Calculated properties

DFT (PBEsol) predicts that LaNi2B2C (I4/mmm) (on the lattice of UNi2B2C) has a density of states within about 0.4 eV of the Fermi level of 0.441 states/eV per atom and a highest zone-centre vibration of the computed cell of 1212 cm⁻¹.
PET-MAD-S 1.6 (machine-learned potential) gives Al7 N3 P2 Sb2 (#8) an energy of formation of -0.61 eV/atom.
PET-OMat-S (machine-learned potential) predicts that In1 La1 Zn2 (#225) (remark: without LO-TO splitting) has a top optical phonon of 146 cm-1.
HSE06 hybrid DFT gives C2 Ga1 Mo3 (#194) (at the lattice parameters of Cr3GaC2) a density of states within about 0.4 eV of the Fermi level of 0.469 states/eV per atom.
CHGNet 0.3.0 (machine-learned potential) predicts that Hf1 Nb1 O6 Pb2 (#139) has a volume of 14.1 Å³/atom.
AM05 gives Au1 Pd3 Sb6 Sn2 (#148) (remark: doubtful: it includes the strain energy of another functional's geometry) an energy of formation of -0.28 eV/atom.
HSE06 hybrid DFT gives Ba6 O2 Si1 Sn1 (#123) (remark: doubtful: it includes the strain energy of another functional's geometry) an energy of formation of -1.39 eV/atom.
DFT-LDA gives Al4 Ga1 Rh1 Sc1 (#123) a density of states within about 0.2 eV of the Fermi level of 0.277 states/eV per atom.
HSE06 hybrid DFT predicts that Ba4Ta2O9 (P63/m) (at 12 GPa) has a calculated smallest direct gap of 5.362 eV.
HSE06 hybrid DFT gives Ni2 O6 Sn1 Zr1 (#146) (FM spin arrangement) (remark: doubtful) a hole mass (harmonic mean over directions) of 1.770 m_e.
rVV10 gives CsSbTe2 (R3m) a calculated band gap of 0.63 eV.
DFT (PBEsol) gives Co1 Cr1 (#221) (remark: doubtful) a net moment of 1.45 μB/atom.
vdW-DF2 gives La3 N3 P2 Pt2 (#139) (at the lattice parameters of La3Ni2N3P2) a calculated band gap of 0.00 eV.
r2SCAN meta-GGA predicts that F1 H5 Rb2 Sn1 (#107) (uniaxially strained by +2.25% along [100]) has an onset of strong absorption (10 per μm) of 5.010 eV, a reflectance at 589 nm of 7.239 %, a refractive index at 589 nm of 1.736, an extinction coefficient at 589 nm of 0.000, a refractive index at 193 nm of 2.224 and an extinction coefficient at 193 nm of 0.817.
r2SCAN meta-GGA predicts that Cd3 Hg1 Se3 Te1 (#156) has a volume of 30.5 Å³/atom.
rev-vdW-DF2 predicts that Hf1 N5 Ti4 (#139) has a density of states within about 0.2 eV of the Fermi level of 0.422 states/eV per atom.